GGA-PBEsol run on H-terminated Si(001)-(2×1), band of the rock of SiH2 bonded to two Si (the higher in wavenumber of 2 such; one mode per cell) at the reacting site before the step H* + H* → H2(g) (with one atom from each of two neighbouring top atoms that aren't dimerised (SiH-H and SiH-H); each site atom also has an outer H), cell area 2.4 nm² (remark: less sure, as it couples to atoms that were held) finished: band position (harmonic approximation) = 391 cm^-1